formula, space group, method, remark, magnetic moment [μB/atom]
LiSbS2, R-3, HSE06, -, 0.0
Sn4Sb3, R-3m, r2SCAN+rVV10, -, 0.0
sodium boride NaB6, "P6/mmm, No. 191", r2SCAN, -, 0.0
BaHf6Ta2Sb4S24, P1, r2SCAN, -, 0.0
Zr3Be4Si2, P-3m1, r2SCAN, the magnetic order is undecided, 0.0
Th-Mg compound ThMg2, "Fd-3m, No. 227", r2SCAN, -, 0.0
magnesium palladium silicide Mg2Pd6Si, "Fm-3m, No. 225", r2SCAN, -, 0.0
La4FeIr5, Pbam, r2SCAN, -, 0.0
ScSbO4, "P2/c, No. 13", r2SCAN+rVV10, -, 0.0
magnesium indium nitride Mg4In2N, "I41/amd, No. 141", revTPSS, -, 0.0
SrB2C2, "I4/mcm, No. 140", r2SCAN, -, 0.0
Ca-Mg-Rh compound Ca6MgRh2, "Immm, No. 71", r2SCAN+rVV10, the magnetic order is undecided, 0.1
ditantalum pentoxide (Ta2O5), "I4/mmm, No. 139", r2SCAN, -, 0.0
radium cobalt fluoride RaCo2F6, "Fm-3m, No. 225", HSE06, -, 0.0
Sr5O4Te, "Cmmm, No. 65", r2SCAN, -, 0.0
palladium tantalum molybdenum nitride Pd2Ta5Mo2N6, "P63/mmc, No. 194", r2SCAN+rVV10, -, 0.0
RbTlMgSnO4, "I-4, No. 82", HSE06, -, 0.0
yttrium aluminum rhodium oxide Y23Al8RhO48, "P1, No. 1", r2SCAN, -, 0.0
CoRuSbTe3, P21, r2SCAN+rVV10, -, 0.0
thallium nickel fluoride Tl3Ni2F7, "Cmmm, No. 65", r2SCAN+U+rVV10, -, 0.0
Sr3O2F2, R-3m, r2SCAN, -, 0.0
silver vanadium oxide Ag11V4O16, "P-1, No. 2", r2SCAN, -, 0.0
NaInGeSe4, "I222, No. 23", r2SCAN+rVV10, -, 0.0
Lu2Sc4WN8, Cm, r2SCAN, -, 0.0
Pt31GeS32, Imm2, r2SCANh, -, 0.0
Cd3Si2I6F8, "P-3, No. 147", r2SCAN, -, 0.0
Hf-Pd-Al compound Hf6Pd16Al7, "Fm-3m, No. 225", r2SCAN, -, 0.0
Ba2Y2Sc6In2Al2O3, "I4/mmm, No. 139", r2SCAN, -, 0.0
Re-Mn-Co compound ReMnCo2, "Cmcm, No. 63", r2SCAN, -, 1.8
PrClF2, "P21/m, No. 11", r2SCAN, 4f moments left out, 0.0
scandium cobalt germanide Sc2CoGe6, "Cmce, No. 64", r2SCAN, -, 0.0
erbium rhodium telluride Er5Rh2Te2, "Cmce, No. 64", r2SCAN+rVV10, 4f moments left out; the magnetic order is undecided, 0.1